Computed values

crystal & space group & system & theory & computed widest gap in the density of states around EF [eV] & computed highest occupied to lowest unoccupied eigenvalue gap [eV] \\
\hline
SnHfS₄ & I4̄, no. 82 & - & HSE06@PBE & 2.572 & 2.572 \\
W2SSe3 & P3m1 & neutral Se-on-S antisite, 24-atom cell & HSE03 & 1.171 & 1.171 \\